L12 Ni3Ge (Pm-3m), at 4 GPa
functional: PBEsol
remark: doubtful
phonon-limited resistivity at 300 K: 34.5 μΩ cm

GeC (R$\bar{3}$m)
functional: HSE06@PBE
calculated band gap: 1.14 eV